With ωB97M-V/SMD//B3LYP-D4, we obtain for the aqueous oxidation of the Ge-H bond of Ge(SiH3)2(OH)-H (a cluster model of SiGe) by peracetic acid (3 further explicit waters, etchant at 1 mol/L, one-step oxidation) (remark: this method missed its lab check; the change with temperature is unreliable; B3LYP-D4 and ωB97M-V disagree, so the saddle may be misplaced; probably too high, as this functional overestimates saddles with a long O-O bond; ωB97M-V's barriers for Ge and SiGe are far above those from measured etch rates) an overall free-energy barrier ΔG‡ (80 °C, largest climb from the reactants or any earlier minimum) of 136.3 kJ mol⁻¹ and a log10 of the Eyring rate constant per bond (s⁻¹) at 80 °C and 1 M etchant of -7.3. With ωB97M-V/SMD//B3LYP-D4, we obtain for the aqueous cleavage of the Ga-O bond of Ga(OH)2(H2O)-OZn(OH)(H2O)2 (a cluster model of an oxide of In, Ga, Zn or Sn, such as IGZO or ITO) by H3PO4 (3 further explicit waters, etchant at 1 mol/L, a path on which the metal first binds the new group) (remark: this method missed its lab check; the change with temperature is unreliable; the metal has fewer neighbors than in many solids, so may react far more easily than its film; the metal may hold too few waters; ωB97M-V's barriers on metals are below measured ones; forms with a further bridge, which can be much lower, were left out) an overall free-energy barrier ΔG‡ (80 °C, largest climb from the reactants or any earlier minimum) of 45.4 kJ mol⁻¹, a log10 of the Eyring rate constant per bond (s⁻¹) at 80 °C and 1 M etchant of 6.1, an overall free-energy barrier ΔG‡ (160 °C, largest climb from the reactants or any earlier minimum) of 46.0 kJ mol⁻¹ and a log10 of the Eyring rate constant per bond (s⁻¹) at 160 °C and 1 M etchant of 7.4. Calculations on Si–O bond cleavage in Si(OSiH<sub>3</sub>)F<sub>2</sub>-OSiH<sub>3</sub> (SiO<sub>2</sub> cluster model) by HF<sub>2</sub>⁻ and NH<sub>4</sub>⁺ in aqueous solution (3 further explicit waters, etchant at 1 mol/L, its parts already together, associative path) with ωB97M-V/SMD//B3LYP-D4 (remark: this method missed its lab check; the change with temperature is unreliable) yield an overall free-energy barrier ΔG‡ (80 °C, largest climb from the reactants or any earlier minimum) of 39.7 kJ mol⁻¹ and a common logarithm of the transition-state theory (TST) rate per bond per second with 1 molar pre-associated etchant at 80 °C of 7.0. With ωB97M-V/SMD//B3LYP-D4, we obtain for the aqueous cleavage of the B-O bond of B(OH)2-OPO(OH)2 (a cluster model of borophosphosilicate glass) by HF (3 further explicit waters, etchant at 1 mol/L, associative path) (remark: this method missed its lab check; the change with temperature is unreliable) an overall free-energy barrier ΔG‡ (80 °C, largest climb from the reactants or any earlier minimum) of 39.2 kJ mol⁻¹ and a log10 of the Eyring rate constant per bond (s⁻¹) at 80 °C and 1 M etchant of 7.1. With ωB97M-V/SMD//B3LYP-D4, we obtain for the aqueous oxidation of the Si-H bond of Si(OSiH3)3-H (a cluster model of silicon's native oxide) by H2O2 with HCl (3 further explicit waters, etchant at 1 mol/L, its parts already together, multistep oxidation) (remark: this method missed its lab check; the change with temperature is unreliable) an overall free-energy barrier ΔG‡ (80 °C, largest climb from the reactants or any earlier minimum) of 138.4 kJ mol⁻¹ and a common logarithm of the transition-state theory (TST) rate per bond per second with 1 molar pre-associated etchant at 80 °C of -7.6. With ωB97M-V/SMD//B3LYP-D4, we obtain for the aqueous cleavage of the Si-C bond of Si(OH)3-CH2CH2SiH3 (a cluster model of SiC or SiCO) by HF2⁻ (3 further explicit waters, etchant at 1 mol/L, direct path with no adduct) (remark: this method missed its lab check; the change with temperature is unreliable) an overall free-energy barrier ΔG‡ (80 °C, largest climb from the reactants or any earlier minimum) of 168.5 kJ mol⁻¹ and a log10 of the Eyring rate constant per bond (s⁻¹) at 80 °C and 1 M etchant of -12.1. With ωB97M-V/SMD//B3LYP-D4, we obtain for the aqueous cleavage of the Si-O bond of Si(OH)2-O in the ring Si(OH)2O(SiH2O)3 (a cluster model of SiO2) by F⁻ (3 further explicit waters, etchant at 1 mol/L, associative path) (remark: this method missed its lab check; the change with temperature is unreliable) an overall free-energy barrier ΔG‡ (80 °C, largest climb from the reactants or any earlier minimum) of 70.8 kJ mol⁻¹ and a log10 of the Eyring rate constant per bond (s⁻¹) at 80 °C and 1 M etchant of 2.4. Calculations on the cleavage of the In–N bond by H<sub>3</sub>PO<sub>4</sub> in water for the In(OH)<sub>2</sub>(H<sub>2</sub>O)-NH<sub>2</sub> cluster model of InN (3 further explicit waters, etchant at 1 mol/L, a path on which the metal first binds the new group) with ωB97M-V/SMD//B3LYP-D4 (remark: this method missed its lab check; the change with temperature is unreliable; the metal has fewer neighbors than in many solids, so may react far more easily than its film; the metal may hold too few waters; ωB97M-V's barriers on metals are below measured ones) yield an overall free-energy barrier ΔG‡ (80 °C, largest climb from the reactants or any earlier minimum) of 63.3 kJ mol⁻¹, a log10 of the Eyring rate constant per bond (s⁻¹) at 80 °C and 1 M etchant of 3.5, an overall free-energy barrier ΔG‡ (160 °C, largest climb from the reactants or any earlier minimum) of 64.1 kJ mol⁻¹ and a log10 of the Eyring rate constant per bond (s⁻¹) at 160 °C and 1 M etchant of 5.2.